First-principles data

| crystal | system | method | remark | mean density of states in a window of roughly ±0.2 eV centred on EF [states/eV per atom] |
|---|---|---|---|---|
| CuSnO₂ | two-dimensional structure, uniaxially strained by -1% along a shortest lattice vector | PBE+D3(BJ) | doubtful | 0.240 |